First-principles data

Calculations on the reaction Cu(acac)2 → Cu(acac)* + acac* (dissociative adsorption) on clean (110) surface of W (cell cross-section 1.13 nm² parallel to the surface) with r2SCAN+rVV10 (remark: crowded by its periodic images; the saddle covers only a later part of the step) yield a Cu-O distance at the transition state (a bond that the reaction breaks, shorter of two) of 2.01 Å, a Cu-O distance at the transition state (a bond that the reaction breaks, longer of two) of 3.07 Å and a lower bound on the transition state's imaginary frequency of 186 cm-1.